Computed values

Task: estimate the r2SCAN+rVV10 result for monoclinic Cd1 Cu2 Ge1 S1 Se3(11-2) surface (Cm).
Answer: specific surface energy 0.6 J m⁻²

Q: What does r²SCAN give for triclinic Ca16 Ge15 O48 Ti1(1-10) surface (P-1)?
A: The specific surface energy is 1.4 J m⁻².

Task: estimate the r²SCAN result for orthorhombic Al1 Se1 Y2(010) surface (Cmcm).
Answer: specific surface energy 0.6 J m⁻²

Task: estimate the r2SCAN+rVV10 result for tetragonal Ag1 Bi2 Ca1(101) surface (P4/nmm) (remark: perhaps lowered by a distortion).
Answer: specific surface energy 0.7 J m⁻²

Q: What does r²SCAN give for the (001) surface of Zr4PTe5 (C2/m)?
A: The specific surface energy is 0.3 J m⁻².

Task: estimate the r²SCAN result for the (10-2) surface of NbWO5 (C2/c).
Answer: specific surface energy 0.7 J m⁻²

Task: estimate the r²SCAN result for monoclinic Au6 Ca1(111) surface (C2/c).
Answer: specific surface energy 0.9 J m⁻²

Task: estimate the r²SCAN result for orthorhombic Ba2 La2 Se5(201) surface (Cmce).
Answer: specific surface energy 0.6 J m⁻²

Q: What does r²SCAN give for Na3Ga3Te2O12 garnet(110) surface (remark: perhaps lowered by a distortion)?
A: The specific surface energy is 1.6 J m⁻².

Task: estimate the r²SCAN result for the (331) surface of GdHfRh2 (Fm-3m).
Answer: specific surface energy 1.4 J m⁻²

Task: estimate the r²SCAN result for the (111) surface of TiV4W (F-43m).
Answer: specific surface energy 2.7 J m⁻²

Q: What does r²SCAN give for orthorhombic Ge1 Si1 Zr3(120) surface (Cmmm)?
A: The specific surface energy is 2.0 J m⁻².

Q: What does r²SCAN give for the (001) surface of Sr-åkermanite (Sr2MgSi2O7) (P-421m)?
A: The specific surface energy is 1.2 J m⁻².

Q: What does r²SCAN give for triclinic As16 Be7 Ge8 Ru1(1-20) surface (P1)?
A: The specific surface energy is 0.8 J m⁻².

Task: estimate the r²SCAN result for tetragonal Al8 Pd1 Sc2(113) surface (P4/mmm).
Answer: specific surface energy 1.3 J m⁻²

Task: estimate the r²SCAN result for tetragonal As3 Ca2 Pd4(114) surface (I-4m2).
Answer: specific surface energy 0.9 J m⁻²

Q: What does r²SCAN give for antiperovskite La3AlN(211) surface?
A: The specific surface energy is 1.0 J m⁻².

Q: What does r²SCAN give for cubic Ga2 La3 Ni6(211) surface (Im-3m) (spin-paired calculation)?
A: The specific surface energy is 1.1 J m⁻².

Q: What does r²SCAN give for the (210) surface of Cs2NaInF6 (Fm-3m)?
A: The specific surface energy is 0.5 J m⁻².

Q: What does r2SCAN+rVV10 give for orthorhombic Ca1 In2 Se4(110) surface (Fddd)?
A: The specific surface energy is 0.4 J m⁻².

Task: estimate the r²SCAN result for trigonal C1 Ca1 La2(10-12) surface (P-3m1).
Answer: specific surface energy 0.6 J m⁻²

Q: What does r2SCAN+rVV10 give for monoclinic Bi5 Cu1 S8(100) surface (C2)?
A: The specific surface energy is 0.5 J m⁻².

Task: estimate the r2SCAN+rVV10 result for orthorhombic Sr1 Te3 Zr1(102) surface (Pnma).
Answer: specific surface energy 0.5 J m⁻²

Q: What does r2SCAN+rVV10 give for orthorhombic Ge1 Ir1 Y1(210) surface (Pnma)?
A: The specific surface energy is 1.8 J m⁻².

Q: What does r2SCAN+rVV10 give for orthorhombic B1 La1 Ni3(121) surface (Imma) (spin-paired calculation)?
A: The specific surface energy is 1.9 J m⁻².

Task: estimate the r²SCAN result for orthorhombic Al1 Ta1(111) surface (Cmmm).
Answer: specific surface energy 2.0 J m⁻²

Q: What does RPBE give for cubic B6 Ni20 Sn3(110) surface (Fm-3m) (spin-paired calculation)?
A: The specific surface energy is 1.6 J m⁻².

Q: What does r²SCAN give for tetragonal Ir2 Nb1 Ti1(212) surface (P4/mmm)?
A: The specific surface energy is 2.6 J m⁻².

Task: estimate the r²SCAN result for triclinic ordered BeCdSn2Sb0.125P3.875(10-1) surface (P1).
Answer: specific surface energy 0.8 J m⁻²

Q: What does r²SCAN give for hexagonal In1 Pt2 Y1(10-12) surface (P6_3/mmc)?
A: The specific surface energy is 1.3 J m⁻².

Q: What does r²SCAN give for tetragonal silver tetrathioarsenate(103) surface (I-42m) (remark: perhaps lowered by a distortion)?
A: The specific surface energy is 0.3 J m⁻².

Q: What does r²SCAN give for hexagonal B2 Gd3 Ni7(0001) surface (P6_3/mmc)?
A: The specific surface energy is 1.5 J m⁻².